{"compound": "Ta2WCu", "space_group": "P4/mmm", "system": "(110) slab, film thickness 11.5 Å", "method": "r2SCAN+SOC", "vacuum work function [eV]": 4.83}
{"compound": "Mg2CdZn2O5", "space_group": "Imm2", "system": "substitutional Hg impurity at the Zn site (Hg_Zn) (site 1 of 2), 1/10 substitution", "method": "r2SCAN+rVV10", "calculated maximum bandgap in the neighbourhood of the Fermi energy [eV]": 1.210, "calculated energy gap between occupied and unoccupied states [eV]": 1.210}
{"compound": "Hf2TiN3", "space_group": "P21/m", "method": "PBEsol+DMFT", "maximum dynamically screened moment of a d shell in the paramagnetic state [μ_B]": 0.144, "instantaneous d-shell moment (maximum over sites) [μ_B]": 1.456, "quasiparticle mass renormalisation": 1.134}
{"compound": "HfTi2Te6", "system": "neutral Hf vacancy in a sheet, 36-atom cell, from the pure elements", "method": "PET-OMat-S (machine-learned potential)", "E_f [eV]": 3.88}
{"compound": "CoAgAl2", "space_group": "Fm-3m", "system": "neutral Co on the Ag site (Co_Ag), cell size N_atoms = 32", "method": "mBEEF", "D(E) averaged from about 0.4 eV below to about 0.4 eV above E_F [states/eV per atom]": 0.565}
{"compound": "Cs2PbCl2Br2", "space_group": "I4/mmm", "system": "(100) surface, 11.2 Å film", "method": "DFT-HSE06", "surface energy σ [J/m^2]": 0.10}
{"compound": "SnGe2Se2Te", "space_group": "Cmc2_1", "system": "(110) slab, film thickness 11.4 Å", "method": "DFT-r2SCAN", "ionization energy [eV]": 4.61}
{"compound": "SrAl2TiO6", "space_group": "C2/c", "method": "DFT-PBEsol", "mean electronic dielectric constant ε_∞": 3.337, "static refractive index n(0) averaged over directions": 1.827}
{"compound": "palladium monotelluride", "space_group": "R-3m", "method": "DFT (LDA)", "D(E) averaged from about 0.4 eV below to about 0.4 eV above E_F [states/eV per atom]": 0.512}
{"compound": "Mo2VSe5Te", "system": "2D slab", "method": "DFT-r2SCAN", "remark": "doubtful", "electron affinity χ [eV]": 5.33}
{"compound": "La4B2N5", "space_group": "C2/m", "method": "DFT-PBEsol", "D(E) averaged from about 0.4 eV below to about 0.4 eV above E_F [states/eV per atom]": 0.141}
{"compound": "CoAg3Cu2", "space_group": "P3m1", "system": "(11-20) slab, film thickness 5.4 Å", "method": "DFT-HSE06", "D(E) averaged from about 0.2 eV below to about 0.2 eV above E_F [states/eV per atom]": 0.284, "largest single-site spin moment (m_max) [μ_B]": 2.066}
{"compound": "CdNiF4", "space_group": "Cmmm", "system": "(100) slab, film thickness 10.4 Å", "method": "r2SCAN+rVV10", "largest single-site spin moment (m_max) [μ_B]": 1.763}
{"compound": "RbVN2", "space_group": "Fd-3m", "system": "neutral vanadium vacancy (Vac_V), cell size N_atoms = 32", "method": "PBEsol+SOC", "remark": "doubtful", "net magnetic moment of the simulation cell (spin only) [μ_B]": 0.332, "largest single-site spin moment (m_max) [μ_B]": 0.036}
{"compound": "MgLaNi2Si2", "space_group": "P-3m1", "method": "SevenNet-l3i5 (machine-learned potential)", "G_H [GPa]": 48.35, "E_VRH [GPa]": 126.6, "single-crystal elastic constant C11 [GPa]": 190.2, "single-crystal elastic constant C12 [GPa]": 85.04, "single-crystal elastic constant C13 [GPa]": 73.57, "single-crystal elastic constant C33 [GPa]": 156.1}
{"compound": "TiNiAg", "space_group": "I4mm", "method": "DFT-r2SCAN", "a [Å]": 3.169, "lattice parameter c [Å]": 8.656}
{"compound": "Fe3Si", "space_group": "Fm-3m", "system": "Ir substituting for Si, 1 in 8", "method": "DFT-r2SCAN", "ΔE_sub [eV]": 0.72}
{"compound": "ZrWO4", "space_group": "I4_1/amd", "system": "neutral Zr self-interstitial (Zr_i), 24-atom host supercell, chemical potentials taken from the elemental phases", "method": "PET-OMAD-S (machine-learned potential)", "remark": "doubtful: a label or description may not fit the structure that was computed", "E_f [eV]": 0.30}
{"compound": "ZrCoZn4", "space_group": "Pmma", "system": "neutral Zn vacancy (V_Zn) (next to 2 Co), 24-atom host supercell, chemical potentials taken from the elemental phases", "method": "DFT-HSE06", "remark": "doubtful: it includes the strain energy of another functional's geometry", "E_f [eV]": 1.41}
{"compound": "MnIrCoAl", "space_group": "F-43m", "system": "(110) slab, film thickness 8.3 Å", "method": "DFT-PBEsol", "vacuum work function [eV]": 4.83}
{"compound": "Rb2WBr6", "space_group": "Fm-3m", "system": "(111) slab, film thickness 6.0 Å", "method": "r2SCAN+SOC", "remark": "doubtful: it includes the strain energy of another functional's geometry", "surface energy σ [J/m^2]": 0.09}
{"compound": "ScGeTaO6", "space_group": "P4_2nm", "system": "(100) slab, film thickness 9.3 Å", "method": "DFT-PBEsol", "electron affinity χ [eV]": 5.17}
{"compound": "TiMoN", "space_group": "P4/nmm", "system": "substitutional W impurity at the Mo site (W_Mo), 1/8 substitution", "method": "BLYP", "D(E) averaged from about 0.4 eV below to about 0.4 eV above E_F [states/eV per atom]": 0.570}
{"compound": "Al4Zr4TeSe3", "space_group": "I4mm", "method": "DFT-PBEsol", "mean atomic volume [Å3/atom]": 20.7}